Simulation summary

r2SCAN run on HfMg2O6Si in Cc, no. 9 (remark: doubtful) finished: hole mass (harmonic mean over directions) = 2.901 m_e
r2SCAN run on Al2LaO6Y in P4/mmm, no. 123, at 4.5 GPa finished: change in volume = -1.960 %
PBEsol run on LaPd2 in P6/mmm, no. 191 finished: density of states within about 0.2 eV of the Fermi level = 0.613 states/eV per atom, mean Fermi velocity = 4.157 10⁵ m/s
PBE run on AuTlO2 in P63/mmc finished: calculated band gap = 0.00 eV
HSE06 run on TiSiO4 in P-3m1 finished: calculated smallest direct gap = 4.806 eV
PBEsol run on Al2BiLaO6 in R32, no. 155 (remark: without LO-TO splitting) finished: highest zone-center phonon = 737 cm-1
PBE run on CrMoO6 in P4mm, on the lattice of WMoO6 (remark: doubtful; without LO-TO splitting) finished: highest zone-center phonon = 990 cm-1
PBE+D3(BJ) run on InAlAsSb in P3m1 finished: volume = 29.0 Å³/atom